Calculated properties

Calculations on Cs5Sr2Bi3 (I4/mmm) with PET-OMat-S+D3(BJ) (machine-learned potential) yield a volume of 50 Å³/atom.
Calculations on the (11-20) surface of MgCd2O3 (P3m1) (5.1 Å film) with RPBE yield an electron affinity of 4.1 eV.
With PET-OMat-S (machine-learned potential), we obtain for a Ga_{Si} center (next to 2 Ge and 2 Si) in orthorhombic GeSi5 (Imm2) (1 out of 25) a substitution energy of 0.3 eV.
Calculations on a (001)-cut slab of NiH (thickness ~7 Å, V replacing the outermost Ni atoms) with AM05 yield a density of states within about 0.2 eV of the Fermi level of 0.686 states/eV per atom.
Calculations on the (11-20) surface of CdZnSSe (R3m) (4.1 Å film) with PBE yield an electron affinity of 3.7 eV.
Calculations on a (100)-cut slab of In (thickness ~8 Å, Ag replacing the outermost In atoms) with PBE yield a work function of 4.3 eV.
When undoped ZnS (sphalerite, F-43m) is measured, the band gap is 3.67 eV. Calculations on a Ga_{Zn} center in zinc-blende ZnS (F-43m) (1 out of 16) with PBE+D3(BJ) yield a calculated widest gap near the Fermi level of 1.703 eV and a calculated gap between filled and empty levels of 0.000 eV.
Calculations on a neutral Vac_{Sb} center in monoclinic PbSb2O3S3 (Cm) (27-atom host supercell, chemical potentials taken from the elemental phases) with PBEsol yield a formation energy of 4.2 eV.
In experiments on bulk MgSe (zincblende, F-43m), the band gap is 4.0 eV. With HSE06@PBE, we obtain for the (11-20) surface of wurtzite MgSe (P63mc) (8.4 Å film) a calculated band gap of 3.8 eV.
With PBE+D3(BJ), we obtain for a sheet of Sn2S3Se (C2/m) (2 layers) a cleavage energy of 0.3 J/m2.
With PBEsol, we obtain for a Hf_{Nb} center (site 3 of 3) in orthorhombic TaNb5N6 (Pmm2) (10% Hf-doped) (remark: doubtful) a net spin moment of the cell of 0.165 μB and a largest spin moment on one atom of 0.038 μB.
With PBEsol, we obtain for a (10-10)-cut slab of MgO (around 12 Å in thickness) an ionization energy of 5.3 eV.